Simulation summary

formula  space group  case  method  result
ZnMg4Se2Te3  R3m  -  PET-OMat-S (machine-learned potential)  formation energy -0.88 eV/atom
ZrGe2C3  Imm2  on the lattice of ZrSi2C3  PBE0-1/3  calculated band gap 2.56 eV